Calculated properties

| formula | symmetry | theory | C44 [GPa] | maximum local spin moment [Bohr magnetons] | VRH Poisson's ratio | speed of sound (longitudinal, polycrystalline) [km/s] | transverse wave speed c_T in a polycrystalline solid [km/s] | Θ_D (elastic) [K] |
|---|---|---|---|---|---|---|---|---|
| Y3TiO | Pm-3m | DFT (r2SCAN) | 60.60 | 1.383 | 0.260 | 5.144 | 2.928 | 343.2 |